DFT results

When Bi4GeTe7 (P-3m1) (under uniaxial strain of -1.6% in the [11-20] direction) is calculated with optB86b-vdW, the cell volume per atom is 33.1 Å^3/atom.